Computed values

compound, case, method, remark, result
bare RuAl (110) substrate, "As atom (in AsH; bonded to H, and to 2 Ru and Al of the surface) of reacted AsH3 (split into AsH (on Al and Ru) and 2 × H (on Ru)), surface coverage 1.00 nm⁻²", r²SCAN ΔSCF on r²SCAN+rVV10 geometries, not checked against measurements; other products may be lower, "ΔE_B(As 3d5/2) relative to As bound to 3 H in AsH₃(g), with the adsorbate-free work function φ added to the Fermi-referenced E_B -3.72 eV; initial-state component of the As 3d5/2 XPS chemical shift with respect to As coordinated by 3 H in gaseous AsH₃, after addition of the adsorbate-free substrate's work function 0.45 eV; screening contribution to the As 3d5/2 binding energy shift with respect to As bound to 3 H in gaseous AsH₃, with the work function of the adsorbate-free surface added -4.17 eV"
amorphous indium zinc oxide with an atomic In:Zn ratio of 1:1, "In atom (bonded to 5 O and 1 H; to 6 O without the defect; 2.36 Å from the defect) at an O vacancy holding two H (charge +2; as one H on metal and a hydroxyl; the missing O was bonded to 4 In; nearest metals In at 2.0 Å, In at 2.1 Å, In at 2.4 Å, In at 2.6 Å and In at 3.5 Å)", HSE06 on r²SCAN geometries, "such values missed their lab check, which had only other elements; a learned potential made the glass", ¹¹⁵In NQCC (C_Q) 245 MHz
interstitial H near the a-Al₂O₃/a-InGaZn₄O₇ interface, "on the a-InGaZn₄O₇ side, 3.9 Å from interface 2, bonds: 1 O at charge +1, 1 In and 1 Zn at charge -1", r2SCAN, one site in one model; one charge is only metastable; includes a wider rearrangement of the stack; its depth differs with its charge; the same calculation in HSE06 missed its lab check, +1/0 trap level above the valence band edge of amorphous InGaZn₄O₇ 3.63 eV
gas-phase ligand exchange Ir(acac)(cod) + BH3 → IrH(cod) + BH2OC(CH3)(CHC(CH3)(O)), "acac: acetylacetonate, cod: 1,5-cyclooctadiene", PBE0-D3(BJ)//ωB97X-D3(BJ), not checked against measurements, enthalpy of reaction at 298 K 8.2 kJ/mol